Q: What does DFT (r2SCAN) give for an O atom (bonded to 4 In; 3.59 Å from the defect) at interstitial H (charge +1; as a hydroxyl; nearest metals In at 2.9 Å, In at 2.9 Å, In at 2.9 Å, In at 3.1 Å and In at 3.1 Å) in glassy In₂O₃ (remark: such values missed their lab check; a learned potential made the glass)?
A: The ¹⁷O NMR quadrupolar coupling parameter C_Q is 2.01 MHz and the quadrupolar asymmetry is 0.36.